First-principles data

Task: estimate the ωB97M-V/SMD//B3LYP-D4 result for Si–N bond cleavage by HF together with H₃O⁺ in the silicon nitride cluster model Si(NH₂)₂F-NH₂ in aqueous solution (associative reaction path, 1 M etchant as a preformed complex, 3 added explicit waters) (remark: this method missed its lab check).
Answer: ΔE(INT4, adduct) vs. separated reactants -203.5 kJ/mol, electronic energy of TS3 (3 H transfers) relative to the separated reactants -178.9 kJ/mol, relative electronic energy of adduct IM5 (separated reactants as zero) -275.0 kJ/mol, electronic energy of TS4 (Si–N bond cleavage) relative to the separated reactants -210.7 kJ/mol and electronic energy of the post-reaction complex with respect to the separated reactants -289.4 kJ/mol